First-principles data

When BaCoAuP (P4/nmm) is calculated with DFT-PBEsol, the lattice parameter a is 3.806 Å, the c-axis length is 11.39 Å, the density is 8.541 g/cm³, the average nearest-neighbor distance is 2.585 Å and the minimum interatomic distance is 2.211 Å.